Simulation summary

Formula; Symmetry; Case; Theory; Remark; Result
Ca3Sr7; No. 2; -; hybrid DFT (HSE06); -; density of electronic states g(E) within roughly 0.2 eV on either side of the Fermi level 1.002 states/eV per atom
Mg4Ag3; I4/mmm; (100) surface, 8.3 Å film; DFT (r2SCAN); -; density of electronic states g(E) within roughly 0.2 eV on either side of the Fermi level 0.317 states/eV per atom
Ti2Hf3C2N3(0 1 0) slab; No. 44; 6.7 Å thick film; DFT-PBEsol; -; density of electronic states g(E) within roughly 0.2 eV on either side of the Fermi level 0.291 states/eV per atom
Nb6Ti2Zr(0 1 0) slab; No. 12; 6.9 Å thick film; AM05; -; density of electronic states g(E) within roughly 0.2 eV on either side of the Fermi level 1.423 states/eV per atom
Ru2Sc3Mg(1 1 0) slab; No. 123; 6.8 Å thick film; DFT (r2SCAN); -; density of electronic states g(E) within roughly 0.2 eV on either side of the Fermi level 0.910 states/eV per atom
PdMgSr; -; (100) slab, film thickness ~8 Å; DFT (r2SCAN); -; density of electronic states g(E) within roughly 0.2 eV on either side of the Fermi level 0.399 states/eV per atom
Ni2Y2Te; No. 187; -; DFT (r2SCAN); -; density of electronic states g(E) within roughly 0.2 eV on either side of the Fermi level 1.085 states/eV per atom
Ba4Mg3; I4/mmm; (101) surface, 12.5 Å film; DFT (LDA); -; density of electronic states g(E) within roughly 0.2 eV on either side of the Fermi level 0.937 states/eV per atom
Zn2IrTi(1 1 0) slab; No. 216; 6.5 Å thick film; hybrid DFT (HSE06); doubtful: the cell's symmetry or starting geometry may have kept it from a lower structure; density of electronic states g(E) within roughly 0.2 eV on either side of the Fermi level 0.619 states/eV per atom
ZnNi4Sc5(1 0 1) slab; No. 123; 12.4 Å thick film; DFT (r2SCAN); doubtful; density of electronic states g(E) within roughly 0.2 eV on either side of the Fermi level 0.742 states/eV per atom
RhRuMgSi(1 1 0) slab; No. 216; 10.5 Å thick film; DFT-PBEsol; -; density of electronic states g(E) within roughly 0.2 eV on either side of the Fermi level 0.534 states/eV per atom
Ta2HfTe6; No. 12; 2D form, 2L; DFT (r2SCAN); -; density of electronic states g(E) within roughly 0.2 eV on either side of the Fermi level 0.568 states/eV per atom
Co8Si; No. 139; -; DFT-PBEsol; -; "density of electronic states g(E) within roughly 0.2 eV on either side of the Fermi level 1.018 states/eV per atom; spin polarization around the Fermi energy -54.51 %; Voigt–Reuss–Hill shear modulus 111.1 GPa; Hill-averaged Young's modulus 288.8 GPa; elastic stiffness constant C11 414.3 GPa; elastic stiffness constant C12 111.1 GPa"
InAu3Sb2(1 0 0) slab; No. 139; 7.9 Å thick film; SOGGA; doubtful; density of electronic states g(E) within roughly 0.2 eV on either side of the Fermi level 0.592 states/eV per atom
Hf3C2N(10-10) slab; No. 164; 8.4 Å thick film; DFT (r2SCAN); -; density of electronic states g(E) within roughly 0.2 eV on either side of the Fermi level 0.526 states/eV per atom
Ir3Se2Te4; C2/m; (110) surface, 7.7 Å film; DFT (r2SCAN); -; density of electronic states g(E) within roughly 0.2 eV on either side of the Fermi level 0.499 states/eV per atom
Mo4W2Ta(1 1 0) slab; No. 107; 8.9 Å thick film; hybrid DFT (HSE06); doubtful; density of electronic states g(E) within roughly 0.2 eV on either side of the Fermi level 0.640 states/eV per atom
VTiZr2C4(11-20) slab; No. 160; 7.9 Å thick film; hybrid DFT (HSE06); -; density of electronic states g(E) within roughly 0.2 eV on either side of the Fermi level 0.209 states/eV per atom
CrScAs2(11-20) slab; No. 166; 3.8 Å thick film; LDA+SOC; -; "density of electronic states g(E) within roughly 0.2 eV on either side of the Fermi level 0.906 states/eV per atom; largest on-site spin moment 2.645 μ_B; largest magnitude of the atomic orbital moment μ_L 0.012 μ_B"
PdTi5; No. 65; -; hybrid DFT (HSE06); -; density of electronic states g(E) within roughly 0.2 eV on either side of the Fermi level 0.874 states/eV per atom
Zr2Nb2CN3; R3m; -; DFT-PBEsol; -; "density of electronic states g(E) within roughly 0.2 eV on either side of the Fermi level 0.336 states/eV per atom; Voigt–Reuss–Hill shear modulus 172.0 GPa; Hill-averaged Young's modulus 430.8 GPa; elastic stiffness constant C11 504.9 GPa; elastic stiffness constant C12 164.4 GPa; elastic stiffness constant C13 199.6 GPa"
AlPd8Fe2(1 0 0) slab; No. 12; 13.2 Å thick film; hybrid DFT (HSE06); -; "density of electronic states g(E) within roughly 0.2 eV on either side of the Fermi level 0.295 states/eV per atom; spin polarization around the Fermi energy -25.58 %; largest on-site spin moment 3.784 μ_B"
Y3Se2(11-20) slab; No. 166; 3.9 Å thick film; DFT-PBEsol; -; density of electronic states g(E) within roughly 0.2 eV on either side of the Fermi level 1.413 states/eV per atom
Pd3Te2; R32; (0001) surface, 10.6 Å film; DFT-PBEsol; -; density of electronic states g(E) within roughly 0.2 eV on either side of the Fermi level 0.627 states/eV per atom